Simulation summary

the product complex of the gas-phase abstraction MoCl5 + SiCl3 → MoCl4 + SiCl4, triplet
functional: ωB97X-D3(BJ)
Mo-Cl bond length (bond that breaks during the reaction): 2.82 Å
bond order (Mayer) of the Mo–Cl bond broken on going from reactants to products: 0.27
r(Si–Cl) for the bond made in the reaction: 2.06 Å
Mayer bond index of the Si-Cl bond that the reaction creates: 1.07

gas-phase ligand-exchange reaction MoO2Cl2 + Al(CH3)3 → MoO2(CH3)Cl + Al(CH3)2Cl
functional: ωB97X-D3(BJ)
R_Mo–Cl (reacting bond in reactant 1): 2.24 Å
Mayer bond order of the reacting Mo-Cl bond in the first reactant: 1.00
Hirshfeld atomic charge on molybdenum in reactant 1: 0.89 e
second reactant's reacting Al–C bond length: 1.96 Å
Mayer bond index for the Al-C bond that reacts in the second reactant: 1.05
Hirshfeld charge on Al in the second reactant: 0.59 e

transition-state structure for vapor-phase formation of Mo(CH2SiH2CH2SiH2Cl)Cl4 from MoCl5 and cyclo-(CH2SiH2CH2SiH2), doublet path; second reactant: a molecular model of a carbosilane ring of two Si; surface modeled: a low-k organosilicate
functional: ωB97X-V
breaking molybdenum–chlorine bond distance: 2.48 Å
Mo–Cl Mayer BO (bond being broken): 0.71
breaking silicon–carbon bond distance: 2.20 Å
Si–C Mayer BO (bond being broken): 0.51
incipient Mo–C bond distance: 2.26 Å
Mayer bond order of the incipient Mo···C bond: 0.73

gas-phase reaction MoCl5 + SiH(NH2)3 → MoHCl4 + SiCl(NH2)3, second reactant: a molecular model of a hydride on nitride; surface modeled: silicon nitride
functional: ωB97X-D3(BJ)
R_Mo–Cl (reacting bond in reactant 1): 2.28 Å
Mayer bond order of the reacting Mo-Cl bond in the first reactant: 1.13
Hirshfeld atomic charge on molybdenum in reactant 1: 0.65 e
second reactant's reacting Si–H bond length: 1.49 Å
Mayer bond index for the Si-H bond that reacts in the second reactant: 0.95
Hirshfeld charge on Si in the second reactant: 0.42 e

precursor complex in the gas-phase ligand metathesis of MoCl4 with SiH(CH3)3 giving MoHCl3 and SiCl(CH3)3, triplet
functional: ωB97X-D3(BJ)
Mo-Cl bond length (bond that breaks during the reaction): 2.25 Å
bond order (Mayer) of the Mo–Cl bond broken on going from reactants to products: 1.06
Si-H bond length (bond that breaks during the reaction): 1.52 Å
bond order (Mayer) of the Si–H bond broken on going from reactants to products: 0.60
r(Mo–H) for the bond made in the reaction: 1.91 Å
Mayer bond index of the Mo-H bond that the reaction creates: 0.28

gaseous MoCl2(CO), name: carbonyldichloromolybdenum
functional: ωB97X-D3(BJ)
remark: a ground state's spin is unsure
distance from central Mo to ligand Cl: 2.303 Å
Mo-C internuclear distance: 2.045 Å
smallest ∠(C–Mo–Cl): 108 deg
maximum C–Mo–Cl valence angle: 110 deg
Cl-Mo-Cl bond angle: 142 deg

gas-phase ligand-exchange reaction MoCl5 + SiH(CH3)3 → MoHCl4 + SiCl(CH3)3
functional: ωB97X-D3(BJ)
R_Mo–Cl (reacting bond in reactant 1): 2.28 Å
Mayer bond order of the reacting Mo-Cl bond in the first reactant: 1.13
Hirshfeld atomic charge on molybdenum in reactant 1: 0.65 e
second reactant's reacting Si–H bond length: 1.49 Å
Mayer bond index for the Si-H bond that reacts in the second reactant: 0.94
Hirshfeld charge on Si in the second reactant: 0.36 e

gas-phase reaction MoCl5 + CH3OH → Mo(CH3O)Cl4 + HCl
functional: ωB97X-D3(BJ)
R_Mo–Cl (reacting bond in reactant 1): 2.28 Å
Mayer bond order of the reacting Mo-Cl bond in the first reactant: 1.13
Hirshfeld atomic charge on molybdenum in reactant 1: 0.65 e
second reactant's reacting H–O bond length: 0.96 Å
Mayer bond index for the H-O bond that reacts in the second reactant: 0.98

the gas-phase reaction MoOCl4 + SiH(OSiH3)3 → MoH(O)Cl3 + SiCl(OSiH3)3, second reactant: a molecular model of a hydride; surface modeled: silica
functional: ωB97X-D3(BJ)
R_Mo–Cl (reacting bond in reactant 1): 2.27 Å
Mayer bond order of the reacting Mo-Cl bond in the first reactant: 1.09
Hirshfeld atomic charge on molybdenum in reactant 1: 0.82 e
second reactant's reacting Si–H bond length: 1.47 Å
Mayer bond index for the Si-H bond that reacts in the second reactant: 0.97
Hirshfeld charge of the reacting Si atom in the second reactant: 0.56 e

the gas-phase reaction MoOCl4 + cyclo[OSiH2OSiH2OSiH2OSiH2] → MoO(OSiH2OSiH2OSiH2OSiH2Cl)Cl3, second reactant: a molecular model of a siloxane ring of four Si; surface modeled: silica
functional: ωB97X-D3(BJ)
remark: the new group bends back onto the metal, which a surface may not allow
distance in the product between the formerly bonded Mo and Cl atoms: 4.57 Å
Mo-Cl Mayer BO (cleaved bond, product): 0.00
d(Mo–O) of the new bond in the product: 1.83 Å
MBO of the newly formed Mo–O bond in the product: 1.03
d(Si–Cl) of the new bond in the product: 2.05 Å
MBO of the newly formed Si–Cl bond in the product: 1.11

gas-phase reaction MoF6 + HCl → MoClF5 + HF
functional: ωB97X-D3(BJ)
r(Mo–Cl) for the bond formed in the first product: 2.24 Å
MBO of the newly formed Mo–Cl bond in product 1: 1.19
Hirshfeld charge of Mo in the first product: 1.06 e
H-F distance (new bond, second product): 0.93 Å
Mayer bond order of the new H-F bond in the second product: 0.97

gaseous MoClBr4⁻, triplet, anion of: tetrabromochloromolybdenum
functional: ωB97X-D3(BJ)
Mo-Cl internuclear distance: 2.257 Å
shortest center-to-ligand Mo-Br distance: 2.405 Å
longest Mo(center)–Br(ligand) distance: 2.520 Å
smallest Br–Mo–Br bond angle: 90 deg
largest ∠Br–Mo–Br: 180 deg
smallest ∠(Br–Mo–Cl): 90 deg